According to r2SCAN on r2SCAN+rVV10 geometries, an O atom (in OS; bonded to S, and to Ru of the surface) of reacted SOCl2 (split into OS (on Ru) and 2 × Cl (on Ru)) on clean (0001) surface of ruthenium (coverage 0.99 per nm²) (remark: other products may be lower) has an atoms-in-molecules (AIM) charge on O in the ground state of -1.04 e, a net Bader charge of the core-ionized oxygen atom, core-hole charge included of -0.72 e and a screening electrons gained by the adsorbate with the core hole (Bader count, which overstates charge transfer) of 0.84.

According to LDA, perovskite SrTiO3 (stress-free, space group I4/mcm, pseudocubic axes a ≤ b ≤ c) (remark: not checked against measurements) has an average bond angle at the anions bridging octahedra of 171.8 °.

According to HSE06 on r2SCAN geometries, an O atom (bonded to 1 Ga and 2 Zn; 3.92 Å from the defect) at an O vacancy holding one H (charge -1; as H on metal; the missing O was bonded to 2 In and 1 Zn; nearest metals In at 1.9 Å, Zn at 2.2 Å, In at 2.2 Å, Ga at 3.3 Å and Ga at 3.6 Å) in amorphous InGaZnO4 (remark: such values missed their lab check; a learned potential made the glass; it may ionize in a larger cell; metals trap two of the electrons, and in HSE06 such forms are almost never as stable as charge +1; includes a lasting rearrangement of the glass) has a C_Q (e²qQ/h) of ¹⁷O of 4.89 MHz.

At the RPBE//rev-vdW-DF2 level, the reaction 11/4 IrSi(s) + Ir(CH2CHCH2)(CO)3(g) → 5/4 Ir3Si(s) + 3/2 SiO2(s) + 19/4 C(s) + 5/4 CH4(g) (remark: this method missed its lab check, putting depositions too far uphill) shows an electronic contribution to the reaction energy of -6.67 eV, a free energy change of the reaction at 200 °C, 1 bar of each gas of -5.85 eV, a free energy change of the reaction at 300 °C, 1 bar of each gas of -5.70 eV and a free energy change of the reaction at 400 °C, 1 bar of each gas of -5.53 eV.

According to PBE0-D3(BJ)/SMD//B3LYP-D4, neutral Si–N bond hydrolysis in Si(OH)3–NHBH2 (SiBN cluster model) in water (3 further explicit waters, in pure water, associative path) (remark: this method missed its lab check; in ωB97M-V/SMD it lies below a neighboring minimum, so is no barrier from that side) has a ΔG(separated reactants → TS1) for Si-O formation with 2 H transfers at 25 °C of 85.6 kJ mol⁻¹.

According to HSE06, wurtzite AlN alloyed with Sc at 50% of cation sites, where Sc-containing and Sc-free basal cation planes alternate (stress-free, Al24Sc24N48 cell) has a κ⊥ (static, perpendicular to c, fixed strain) of 10.27 and a static dielectric constant parallel to c at constant strain, ε∥^S of 11.91.

At the LAK + Boltzmann transport with a constant mean free path level, Pt9Cu3B5 (space group P-62m) (r2SCAN structure) (remark: not checked against measurements) shows a three-axis-averaged transverse orbital Δρ/ρ(0) at Bℓ = 100 T nm (ℓ the mean free path) of 1.7 %, a three-axis-averaged transverse orbital Δρ/ρ(0) at Bℓ = 1000 T nm (ℓ the mean free path) of 61 %, a longitudinal orbital MR ratio [ρ(B) − ρ(0)]/ρ(0) at Bℓ = 100 T nm, three-axis mean of 0.66 % and a longitudinal orbital MR ratio [ρ(B) − ρ(0)]/ρ(0) at Bℓ = 1000 T nm, three-axis mean of 22 %.

According to optB88-vdW//rev-vdW-DF2, the reaction NH3* → NH2* + H* on Ir(111) precovered with 1.9 (MeCp) per nm² (1.61 nm² cell) (remark: the same calculation in rev-vdW-DF2 missed its lab check on clean surfaces' barriers) has an activation energy from the adsorbed reactant of 1.02 eV and a reverse Ea relative to isolated adsorbed products of 0.82 eV.

At the ωB97M-V//ωB97X-D3(BJ) level, gaseous GaMe3(SMe2) (name: (dimethyl sulfide)trimethylgallium) (remark: not checked against measurements) shows a first vertical ionization energy of 8.85 eV, an adiabatic IE of 7.77 eV and an EA (adiabatic, anion made up of loosely associated fragments) of 0.09 eV.

According to RPBE on rescaled PBEsol geometries, a step running parallel to [011] on Al-terminated (100) terraces of RuAl (space group Pm-3m, No. 221) (unreconstructed, one layer high, from the vicinal (2 -1 1) surface with terraces 4.2 Å wide, second lowest-energy edge termination in PBEsol at midway chemical potentials, whose least coordinated atom is Al with 4 neighbours, with 1 more Al atom per period than the crystal and its terraces would have) (remark: such dipoles came out smaller than the few measured ones) has an electric dipole moment of one repeat length of step (positive for work function change ΔΦ < 0) of -0.529 D.

According to optB88-vdW//rev-vdW-DF2, the dissociation of CCHCHCHC* into CHCHCHC* and C* on Si-terminated C49 TiSi2(021) (lattice parameters a < c < b) (remark: the same calculation in rev-vdW-DF2 missed its lab check) has an activation energy from the adsorbed reactant of 0.94 eV.

At the ωB97M-V//ωB97X-D3(BJ) level, the gas-phase DEA channel ZnH(NiPr2) + e⁻ → ZnH + NiPr2⁻ (remark: not checked against measurements) shows a thermochemical threshold Eth(0 K) of 2.35 eV.

According to HSE06 + transition-state theory with r2SCAN prefactors, H_i in a-Ga2O3 (mean over samples) (remark: a learned potential made the glass; the activation energy is too high, to judge by measurements) has a base-10 logarithm of the defect diffusivity in cm²/s at 100 °C in the +1 charge state of -19.1, a base-10 logarithm of the defect diffusivity in cm²/s at 200 °C in the +1 charge state of -15.4, a base-10 logarithm of the defect diffusivity in cm²/s at 300 °C in the +1 charge state of -13.0 and a base-10 logarithm of the defect diffusivity in cm²/s at 400 °C in the +1 charge state of -11.3.

According to ωB97X-D3(BJ), the gas-phase addition pathway from OsO4 + NH3 to OsO3(NH2)(OH) has a change in entropy from reactants to products at 298 K and 1 bar of -123.7 J/(mol K) and a ZPE contribution to the enthalpy of reaction of 8.3 kJ mol⁻¹.

According to PBEsol on r2SCAN+rVV10 geometries, a substrate-free Hf0.5Zr0.5O2 film 8 cation layers thick, cut parallel to the (010) plane of the non-polar Pbcn crystal (indexed on a 4.9 × 5.7 × 5.2 Å cell, Hf and Zr in alternate planes, bare) (remark: not checked against measurements) has a surface energy σ (mean of both faces) of 1.32 J/m2, a total energy relative to the bulk m-phase (P21/c) of 412.6 meV per cation, a parent-crystal ΔE vs. bulk monoclinic (P21/c) of 146.2 meV per cation and an abs(E_vac(top face) − E_vac(bottom face)) of 0.44 eV.

At the DD-r2SCAN level, Ni on Si's site in diamond cubic Si (space group Fd-3m) (net spin 1 μB at charge -1 and 2 μB at charge -2) (remark: the spin is unsure; such values missed their lab check) shows an E(q = -1, Req of q = -2) − E(q = -1, Req of q = -1) of 0.12 eV, an electron–phonon coupling strength (Huang–Rhys factor) in charge state -1, from the geometry of charge state -2 of 5.8, an effective harmonic phonon energy of the q = -1 potential energy curve in the -1/-2 configuration coordinate diagram of 21 meV, an E(q = -2, Req of q = -1) − E(q = -2, Req of q = -2) of 0.12 eV, an electron–phonon coupling strength (Huang–Rhys factor) in charge state -2, from the geometry of charge state -1 of 5.8 and an effective harmonic phonon energy of the q = -2 potential energy curve in the -1/-2 configuration coordinate diagram of 21 meV.

According to r2SCAN+rVV10, the reaction C5H9O2* + H2 → tBuCOOH + H* at a full inhibitor layer of pivalic acid (bound by tBuCOOH → C5H9O2* + ½ H2; 3.4 per nm²) on bare Cu(111) (1.48 nm² cell) (remark: this method missed its lab check on layers' densities and losses) has an activation barrier from the adsorbed state of 0.72 eV, an ETS relative to the separated reactants of 0.49 eV, an energy change of reaction from isolated reactants to adsorbed products of -0.07 eV, a reaction energy between isolated reactants and isolated products of 0.62 eV and a product desorption energy of 0.68 eV.

At the RPBE//rev-vdW-DF2 level, CH3OH* dissociation to CH3O* + H* on F/Mo(110) with 7.1 F atoms/nm² (1.12 nm² cell) (remark: the barrier may be too high, as the path starts above the reactants' lowest state; the layer rearranges into a higher form than its reference, and a lower one may exist; any barrier to entering the layer is left out) shows an apparent activation energy relative to the gas-phase reactant of 0.52 eV.

At the r²SCAN level, Pd (space group Fm-3m, No. 225) (in shear on (111) along [1-10], other stresses relaxed) (remark: a lower, probably false magnetic state was set aside) shows a shear stress (true) at 1.4% applied shear strain of 0.39 GPa, a shear stress (true) at 3.5% applied shear strain of 0.89 GPa, a shear stress (true) at 7% applied shear strain of 1.28 GPa, a shear stress (true) at 7.9% applied shear strain of 1.32 GPa, a shear stress (true) at 8.8% applied shear strain of 1.37 GPa and a shear stress (true) at 10.5% applied shear strain of 1.50 GPa.

At the rev-vdW-DF2//r2SCAN+rVV10 level, AlEt3 adsorbed on a free monolayer of MoS2 (coverage 0.72 per nm², intact) (remark: not checked against measurements; counts from the monomer, though the vapour can be largely dimers) shows an adsorption energy (negative if bound) of -0.74 eV.

According to scalar-relativistic PBE0, a single gas-phase pair of neutral C and P atoms (lowest electronic state found, head-on collision, by centre-of-mass energy) (remark: not checked against measurements) has a turning-point distance for a collision energy of 1000 eV of 0.296 angstrom and a turning-point distance for a collision energy of 3000 eV of 0.1667 angstrom.

At the PBEsol level, an open-type step running in the [11-2] direction on the (111) facet with nitrogen termination of TiN (space group Fm-3m, No. 225) (unreconstructed, one layer high, from the vicinal (153) surface with terraces 4.5 Å wide, second lowest-energy edge termination in PBEsol at midway chemical potentials, whose least coordinated atom is N with 2 neighbours, stoichiometric) (remark: the same calculation in r2SCAN+rVV10 missed its lab check; may include a rearrangement that the flat terrace's cell can't make; the unreconstructed terrace may be unstable against steps) shows an energy to form one repeat length of step edge of 917 meV and a step energy per unit length of 177.8 meV/Å.

According to LAK on r2SCAN geometries, a Zn atom (neighbours O at 1.90, 2.13, 2.15 and 2.41 Å; nearest metal Ga at 2.72 Å; 1.62 Å from the defect) at an O vacancy (charge +1; the missing O was bonded to 1 Ga and 2 Zn; nearest metals Zn at 1.6 Å, Ga at 1.8 Å, Zn at 2.4 Å, Zn at 2.6 Å and Ga at 2.8 Å) in amorphous phase of In-Ga-Zn-O with 1:3:6 cation stoichiometry (remark: not checked against measurements; a learned potential made the glass; the isotropic part lacks core polarization; this form is never the stable one in HSE06) has a zinc-67 isotropic hyperfine constant of 191 MHz, a smallest-magnitude principal value of the ⁶⁷Zn hyperfine tensor of 181 MHz, a ⁶⁷Zn hyperfine tensor eigenvalue of second-largest magnitude of 185 MHz and a principal ⁶⁷Zn hyperfine coupling constant of largest magnitude of 208 MHz.

According to HSE06, PtCd (space group P4/mmm) (r2SCAN structure) has a ρλ along the a axis at constant λ of 14.0 ×10⁻¹⁶ Ω m², a c-axis ρ₀λ figure of merit in the constant-mean-free-path approximation of 9.09 ×10⁻¹⁶ Ω m² and a resistivity-mean free path product ρλ in the constant-λ approximation (from the orientationally averaged conductivity) of 11.8 ×10⁻¹⁶ Ω m².

According to LC-ωPBE-D3(BJ)/SMD//B3LYP-D4 with no outer waters, the aqueous conversion of [MoOF3(H2O)2] (distorted octahedral, doublet) to [MoOF3(H2O)] (square pyramidal, doublet) (balanced by liquid water) (remark: not checked against measurements) has a standard Gibbs energy change (ΔG°, 25 °C) of 8.2 kJ mol⁻¹.

According to HISS, substitutional N at the O site in a-InGaZnO with In:Ga:Zn = 1:3:2 (at an O site originally bonded to Ga at 1.87 Å, Ga at 1.87 Å, Ga at 1.88 Å) (remark: a learned potential made the glass; not checked against measurements, and a related check on crystals missed; a single hole may be bound too weakly; one site in one model) has an effective correlation energy U of 1.12 eV.

At the optB86b-vdW level, an antiparallel bilayer of WSi2N4 on MoSi2N4 midway between AbBcBbA BaAcAaB and AbBcBbA CbBaBbC stacking (sites lettered from the bottom, anions in capitals, strained to a common lattice) (remark: not checked against measurements; sensitive to the choice of valence shells) shows an energy relative to AbBcBbA BaAcAaB stacking of 31.91 meV per unit cell and a vertical separation between the closest atomic planes of neighboring layers of 3.078 angstrom.

According to TASK, CaF2-type PtGa2 (remark: not checked against measurements) has a specific Sharvin conductance, (001) plane of 0.938 ×10¹⁵ S/m², a specific Sharvin conductance, (110) plane of 0.889 ×10¹⁵ S/m², a specific Sharvin conductance, (111) plane of 0.930 ×10¹⁵ S/m² and a mean ballistic G/A, averaged over all planes of 0.918 ×10¹⁵ S/m².

At the LDA level, tetragonal P42/nmc ZrO2 (clamped to the polar phase's (111) plane at -3% biaxial strain, in its own lowest orientation) (remark: not checked against measurements; the tetragonal cell is distorted, and is tetragonal only on average) shows a calculated electronic band gap of 3.97 eV.

At the r2SCAN on r2SCAN+rVV10 geometries level, the reaction Si-H + HF → Si-F + H2 of one molecule with one Si-H bond in non-crystalline SiCN hydrogenated to 21 at.% H (cell formula Si46N32C26H28) (at one 1.49 Å bond picked for a low transition state, with the attacked Si bonded to 1 H, 1 N and 2 C, and the leaving H to 1 Si) (remark: not checked against measurements; the glass is a bond-switching model; other bonds change too; this glass's gap and easiest reactions may be those of defects) shows a ΔE(free molecule + empty glass → pre-reaction complex) of -0.31 eV.

According to PBE0-D3(BJ) on r2SCAN+rVV10 geometries, one Ar atom in amorphous Si2N2O (remark: not checked against measurements; a learned potential made the glass; in some cells counted from a lower form of the glass) has a solution energy E_sol at the lowest-energy site (gas-phase reference, negative = bound, median over 5 simulation cells) of 0.28 eV.

According to HSE06, a vacant Si site near the SiO2/4H-SiC interface, SiO2 on both polar faces (3.2 Å into the 4H-SiC from interface 1, the Si face, (0001), of 4H-SiC against SiO2, at a site bonded to 4 C) (remark: one site in one model; one charge is only metastable; this method missed its lab check) has a fixed-geometry -3 → -4 level above the valence-band edge of 4H-SiC of 3.65 eV, an ionic relaxation energy in charge state -4 after a vertical transition from charge state -3 of 0.40 eV, a fixed-geometry -4 → -3 level above the valence-band edge of 4H-SiC of 2.89 eV, an ionic relaxation energy in charge state -3 after a vertical transition from charge state -4 of 0.36 eV and a mass-weighted displacement ΔQ between charge states -3 and -4 of 0.8 amu^½ Å.